Task: estimate the r²SCAN+rVV10 result for zinc blende GaN doped with Hf on 12.5% of cation sites, charge-compensated by cation vacancies on 4.17% of cation sites (stress-free, Ga40Hf6N48 SQS supercell, one configuration).
Answer: effective coordination number of Hf 4.0, mean bond length of Hf 2.068 Å, effective coordination number of Ga 4.0, mean bond length of Ga 1.947 Å, effective coordination number of N 3.8 and mean bond length of N 1.958 Å

Task: estimate the HSE06 hybrid DFT result for N on O's site in wurtzite ZnO [P63mc] (charge +1, spin 1, about C1 symmetry, nucleus: O with 4 Zn at 1.96 to 1.99 Å, 3.15 Å from the atom with the most spin) (remark: this charge is never the stable one).
Answer: isotropic ¹⁷O hyperfine coupling a -2.94 MHz, axial ¹⁷O hyperfine coupling b (A∥ = a + 2b) -3.58 MHz, quadrupole coupling eQVzz/h of ¹⁷O -0.81 MHz, field-gradient asymmetry η 0.36, net spin on the atom (in its Voronoi cell) 0.038 electrons and net s spin on the atom (in its PAW sphere) 0.001 electrons

Q: What does r²SCAN ΔSCF on r²SCAN+rVV10 geometries give for a surface Mg atom (bonded to 5 O, and to Cl of the adsorbate; 0.1 Å above the adsorbate-free surface's top heavy atom; one of 3 alike) beside intact adsorbed BCl3 on bare (100) face of MgO (areal coverage of 0.71 per square nanometer) (remark: its lab check passed, but had no case like this; its calibration, in a metal, may not carry over; a bond of the surface opens)?
A: The core-level Mg 2p3/2 binding energy (from the vacuum level of the adsorbate-free surface, calibrated to one measured line) is 54.08 eV.

Q: What does HSE06-D3(BJ)//r²SCAN+rVV10 give for the reaction O-H* + MoO2Cl2 → O-MoO2Cl* + HCl at a full inhibitor layer of butanethiol (bound by BuSH + OH* → C4H9S* + H2O; 3.3 per nm²) on amorphous HfO2 with 6.7 OH/nm² (A = 1.19 nm² per cell) (remark: not checked against measurements; one patch of a glass that a learned potential made; the top may be a constrained point on the way into the layer)?
A: The transition-state energy (relative to the separated reactants) is -0.36 eV and the shift of the transition-state energy by the inhibitor (inhibited less uninhibited surface, each at its best site) is 0.79 eV.

Q: What does rev-vdW-DF2//r²SCAN+rVV10 give for the reaction HfCl4 → HfCl3* + Cl* (dissociative adsorption) on clean β-Ga2O3(010) (A = 1.37 nm² per surface cell) (remark: not checked against measurements)?
A: The adsorption energy before reaction (negative if bound) is -3.36 eV, the reaction energy (from the separated reactants to the product) is -3.52 eV and the reaction energy (from the separated reactants to the product, at the best site found) is -3.94 eV.

Q: What does rev-vdW-DF2 give for free-standing 2H-MoS2 monolayer with an Cr interstitial inside the layer (remark: the same atoms are lower as another defect; its spin or shape changed in this method; not checked against measurements)?
A: The formation energy when neutral (from bcc Cr) is 3.73 eV.

Q: What does r2SCAN meta-GGA give for the CTB on (111) in gallium phosphide [F-43m, no. 216] (rotational twin, εxx = εyy = +2% (x, y in the twin plane), one twin every 34 Å) (remark: not checked against measurements; a shift away from the gap comes only from the repetition)?
A: The calculated band gap narrowing is 0.050 eV, the valence band edge relative to the perfect crystal's is -0.006 eV and the conduction band edge relative to the perfect crystal's is -0.055 eV.

Task: estimate the r2SCAN meta-GGA result for an O atom (bonded to 2 In and 2 Ga; 3.99 Å from the defect) at interstitial H (charge +1; as a hydroxyl; nearest metals Ga at 2.5 Å, In at 2.6 Å, In at 2.6 Å, In at 2.9 Å and In at 2.9 Å) in amorphous oxide of In and Ga in the atomic ratio 1:2 (remark: such values missed their lab check; a learned potential made the glass; includes a lasting rearrangement of the glass).
Answer: quadrupole coupling C_Q of ¹⁷O 2.84 MHz and field-gradient asymmetry η 0.24

Task: estimate the unimolecular rate theory on r²SCAN-D4//PBE0-D3(BJ) result for gaseous Rh(cod)Cp (10 Pa in 100 Pa of N2, cod: 1,5-cyclooctadiene) (remark: the same calculation in ωB97M-V missed its lab check on main-group rates; faster routes may be missing; the fastest channel needs a change of spin, so may be far slower).
Answer: log10 of an upper bound on the total one-step unimolecular decomposition rate in s⁻¹ (100 °C) -31.9, log10 of an upper bound on the total one-step unimolecular decomposition rate in s⁻¹ (200 °C) -21.1, log10 of an upper bound on the total one-step unimolecular decomposition rate in s⁻¹ (300 °C) -14.0, log10 of an upper bound on the total one-step unimolecular decomposition rate in s⁻¹ (400 °C) -8.9 and temperature at which an upper bound on the total one-step unimolecular decomposition rate reaches 0.01 s⁻¹ 605 °C

Task: estimate the transition-state theory on r²SCAN+rVV10 (no better than guessing on published processes) result for the initial uptake of Mo(CO)6 after the inhibitor aniline (100 Pa; a full layer wherever it stays) on bare W(110) versus amorphous Si3N4 with 4.3 NH2 and 4.3 NH per nm² (precursor at 10 Pa) (remark: this method missed its lab check on sticking probabilities; first steps on ideal surfaces, not a film's selectivity; one patch of a glass that a learned potential made; the slab has a lower form; this approach missed its lab check on selectivity; uptake on W(110) may be too high).
Answer: log10 of the uptake rate on W(110) over that on Si3N4 (150 °C) 11.8, log10 of the uptake rate on W(110) over that on Si3N4 (250 °C) 10.3 and log10 of the uptake rate on W(110) over that on Si3N4 (350 °C) 9.3

Task: estimate the r²SCAN+rVV10 result for Me3Al adsorbed on Si(100)-(2×1) terminated by one F on each dimer atom (molecularly adsorbed at 0.85 per nm²) (remark: at best metastable, as a reacted form is lower in r2SCAN+rVV10).
Answer: net Bader charge on the adsorbate 0.09 e and vacuum level shift on adsorption 0.02 eV

Q: What does optB88-vdW//rev-vdW-DF2 give for MoOI4* on Mo(321) (remark: the same calculation in rev-vdW-DF2 missed its lab check on binding energies; some starts fell apart, so it may be short-lived)?
A: The harmonic free energy of adsorption at 10 Pa (200 °C) is -6.75 eV, the harmonic free energy of adsorption at 10 Pa (300 °C) is -6.46 eV and the harmonic free energy of adsorption at 10 Pa (400 °C) is -6.17 eV.

Q: What does r2SCAN meta-GGA give for interstitial O in amorphous In-Ga-Zn oxide (In:Ga:Zn = 5:1:6) (at a site where it rests at charge 0 as a peroxide ion, with O bonded to In at 2.20 Å, In at 2.28 Å, In at 2.55 Å, and O bonded to In at 2.23 Å, In at 2.28 Å, Zn at 2.40 Å, Fermi level at the conduction band minimum, against ½O2) (remark: a learned potential made the glass; not checked against measurements, and a related check on crystals missed; a single hole may be bound too weakly; one site in one model)?
A: The formation energy (charge -1) is 0.55 eV.

Q: What does LAK on r²SCAN geometries give for an In atom (bonded to 6 O at 2.11 to 2.30 Å) in amorphous In-Ga-Zn oxide (In:Ga:Zn = 4:1:1) (defect-free, quenched sample 2) (remark: such values missed their lab check, which had only other elements; a learned potential made the glass)?
A: The quadrupole coupling C_Q of ¹¹⁵In is -141 MHz.

Q: What does LAK on r²SCAN geometries give for an O atom (bonded to 1 In and 3 Zn; 2.53 Å from the defect) at interstitial H (charge -1; as H on metal; nearest metals Zn at 1.6 Å, In at 1.9 Å, Zn at 2.4 Å, Zn at 2.7 Å and In at 2.8 Å) in amorphous oxide of In and Zn in the atomic ratio 1:1 (remark: such values missed their lab check; a learned potential made the glass; usually not the lowest form at this charge)?
A: The quadrupole coupling C_Q of ¹⁷O is -1.75 MHz.

Q: What does RPBE + transition-state theory with r²SCAN vibrations give for Ru2Si [Pnma] (0.2 at.% excess Ru) (remark: the same calculation in r2SCAN missed its lab check on diffusion in compounds; a lower path may exist)?
A: The Arrhenius activation energy at 300 °C of the net-transport (not tracer) diffusivity of Si (along a) is 4.25 eV, the log10 of the net-transport (not tracer) diffusivity of Si in cm²/s at 100 °C (along a) is -55.2, the log10 of the net-transport (not tracer) diffusivity of Si in cm²/s at 300 °C (along a) is -35.8 and the log10 of the net-transport (not tracer) diffusivity of Si in cm²/s at 400 °C (along a) is -30.2.

Q: What does r2SCAN meta-GGA give for a H_i center in hafnium silicate [I4_1/amd, no. 141] (charge +1, C1 symmetry, local vibrational mode: the 4th highest of 4, mostly of atoms other than the defect's H, in a phonon gap) (remark: its lab check passed, but had no case like this)?
A: The harmonic wavenumber is 770 cm-1, the harmonic wavenumber (D in place of the defect's H) is 760 cm-1 and the harmonic wavenumber (¹⁸O in place of ¹⁶O at an O 1.00 Å from the defect's H) is 745 cm-1.

Task: estimate the r²SCAN+rVV10 result for the C_B–H_ad complex in free-standing monolayer h-BN (remark: a lower bound, as the guest's own compounds aren't counted; not checked against measurements).
Answer: formation energy when neutral (B-rich, with C from graphite and H from H2 gas) 3.22 eV and formation energy when neutral (N-rich, with C from graphite and H from H2 gas) 0.53 eV

Q: What does ωB97M-V//r²SCAN+rVV10 give for the etch step (*Ge)(*GeH)(*Si)SiH + H2O(g) → (*Ge)(*GeH)(*Si)Si(OH) + H2(g) (H2O replacing H) on Si0.5Ge0.5(100)-(2×1), with one H on each dimer atom (at a site where one Si atom starts bonded to H at 1.49, Si at 2.36, Ge at 2.40, Ge at 2.45 Å, 1.22 nm² cell) (remark: r2SCAN+rVV10 missed its lab check on barriers; one random arrangement of the alloy)?
A: The activation barrier (from the adsorbed state) is 1.79 eV, the transition-state energy (relative to the separated reactants) is 1.52 eV, the reverse barrier (from the adsorbed products) is 2.17 eV and the overall barrier (largest rise from any state to a later one, desorption included) is 1.79 eV.

Q: What does binary-encounter-Bethe (BEB) theory on Hartree-Fock orbitals with an ωB97M-V threshold give for gaseous HfCpH3 (name: (cyclopentadienyl)trihydridohafnium) (remark: not checked against measurements; Hartree-Fock's electronic state may differ from DFT's)?
A: The electron-impact ionization rate coefficient (Maxwellian electrons, kT = 2 eV) is 5.2e-16 m³/s, the electron-impact ionization rate coefficient (Maxwellian electrons, kT = 3 eV) is 4.1e-15 m³/s, the electron-impact ionization rate coefficient (Maxwellian electrons, kT = 5 eV) is 2.5e-14 m³/s and the electron-impact ionization rate coefficient (Maxwellian electrons, kT = 10 eV) is 1.2e-13 m³/s.

Task: estimate the DFT (PBEsol) result for an O_i center in cobalt disilicide [Fm-3m, no. 225] (remark: not checked against measurements).
Answer: formation energy relative to that of O's most stable site (extreme Co-rich limit, where a native defect costs no energy) 0.00 eV, formation energy relative to that of O's most stable site (extreme Si-rich limit, where a native defect costs no energy) 0.75 eV and formation energy relative to that of O's most stable site (chemical potentials midway between their two extremes) 0.33 eV

Task: estimate the optB88-vdW//rev-vdW-DF2 result for Br atom transfer from adsorbed SiBr2Cl to the Si-terminated (112) surface of tetragonal MoSi2, leaving SiBrCl* (remark: not checked against measurements).
Answer: reaction energy (each species adsorbed separately) -0.32 eV

Q: What does r2SCAN meta-GGA give for substitutional Tl on the Pd site in amorphous Pd78Cu6Si16 (mean value over the sites sampled) (remark: a learned potential made the glass)?
A: The Bader charge of Tl is 0.40 e, the Bader volume of Tl is 17.7 Å³, the magnetic moment of Tl is 0.0 μB and the distance from Tl to its nearest atom is 2.67 Å.

Q: What does rev-vdW-DF2 give for the reaction cyclo[C(CHCH)CH(O)CHCHCHCH]* → cyclo[C(CHC)CH(O)CHCHCHCH]* + H* on Ru(10-11)?
A: The C-H distance in the transition state (breaking bond) is 1.51 Å, the magnitude of the transition state's imaginary frequency (rigid slab) is 783 cm-1, the net Bader charge on the adsorbate in the transition state is -1.38 e and the zero-point correction to the forward barrier is -0.11 eV.